Simulation summary

1. Si(100)-(2×1) with the dangling bond of each dimer atom saturated by H, band of the Si-H stretch of SiH bonded to three Si (4 modes per cell) at the reacting site before the step Si-H* + RuCp2 → Si-Ru(C5H5)* + CpH, supercell cross-section 1.2 nm²: r²SCAN+rVV10 (remark: not checked against measurements; this method's intensities are noisy on Si and Ge, and weak ones by twofold or more) infrared intensity per cell for polarization perpendicular to the surface 72 km/mol